At the HISS+SOC level, Cd4Zn2Al (I4/mmm) shows a calculated band gap of 0.00 eV.

According to HSE06 hybrid DFT, Pt6Zn2N (Fm-3m) (on the lattice of Ni6Zn2N) has a calculated band gap of 0.00 eV.

According to HSE06 hybrid DFT, KCaBr3 (Cmcm) (-2.25% biaxial strain in the (001) plane, other dimensions held) has a calculated band gap of 5.79 eV.

At the HSE06 hybrid DFT level, Y2Si3 (Fdd2) (on the lattice of Sc2Si3) shows a calculated band gap of 0.00 eV.

At the DFT (PBEsol) level, V2PdCu (P4/mmm) shows a calculated band gap of 0.00 eV.

At the AM05 level, tetragonal WO3 (P4/ncc) (+1.5% uniaxial strain along [110]) shows a calculated band gap of 0.57 eV. Experiment gives WO3 (P21/c) a band gap of 2.7 eV (n-type).

According to HSE06 hybrid DFT, MgCd4S5 (Imm2) has a calculated band gap of 2.46 eV.

At the HISS level, Nb2MnVPt4 (Cmmm) shows a calculated band gap of 0.00 eV.

At the WC level, SrMnGe (P4/nmm) (-2% uniaxial strain along [001]) shows a calculated band gap of 0.00 eV.

At the HSE06 hybrid DFT level, Ra2PdO3 (Immm) shows a calculated band gap of 1.47 eV.

At the TM level, Rh7In (Fm-3m) shows a calculated band gap of 0.00 eV.

According to r2SCAN meta-GGA, L10 MnPd (+0.5% biaxial strain in the (001) plane) has a calculated band gap of 0.00 eV.

According to DFT (PBEsol), Nb2MoCo (P4/mmm) (+2.4% uniaxial strain along [001]) has a calculated band gap of 0.00 eV.

According to HSE06 hybrid DFT, MgInAlSe4 (I-4) (+1.5% biaxial strain in the (110) plane, other dimensions held) has a calculated band gap of 2.73 eV.

According to r2SCAN meta-GGA, MgPbF6 (R-3) has a calculated band gap of 2.78 eV.

According to OFR2, SrRh2As2 (I4/mmm) (+2.4% uniaxial strain along [001]) has a calculated band gap of 0.00 eV.